Simulation summary

## loss of CH3 from adsorbed Ti(CH3)Cl3, giving TiCl3* and CH3*, on Al-terminated Al3Ti(110) already carrying 3.6 CH3CH(CH2)CH3 per nm², cell cross-section 1.4 nm^2
harmonic transition-state theory on RPBE//rev-vdW-DF2 results
remark: the barrier may be too high, as the path starts above the reactants' lowest state; the layer rearranges into a higher form than its reference, and a lower one may exist; a lower path may have been missed; DFT didn't follow the whole path; may be too fast, as any rise to the separated fragments isn't counted
log10 of the reaction probability per collision from the gas (300 °C, if the layer doesn't block it): -30.0

## bare WC(0001), ending in W, ordered monolayer of the amine C12H27N (R-NH2 → RNH2*, R = dodecyl), 5.47 × 10¹⁴ molecules/cm², 2 per cell
BEEF-vdW on rev-vdW-DF2 geometries results
remark: not checked against measurements
reaction energy per molecule (from the uncoated surface and the gas, negative if favourable): -1.20 eV
work function of the uncoated surface: 5.10 eV

## ZrB2 (space group P6/mmm), interstitial Ag
PBEsol on r²SCAN geometries results
remark: not checked against measurements; may not be converged with the cell's size; it pushes an atom of B off its site
solution energy (against bulk Ag): 9.62 eV

## Al_N in the TiN(001)/a-Ta2O5/TiN(001) stack with 5.2 excess O per nm², 1.5 Å from the outermost electrode plane at interface 1, site bonded to 5 Ti, 8.6×10¹³ cm⁻²
r2SCAN results
remark: one site in one model; the defect moves or rebonds away from this site; includes a wider rearrangement of the stack; not checked against measurements
formation energy at the electrode's Fermi level (against fcc Al and N2 molecules): 1.67 eV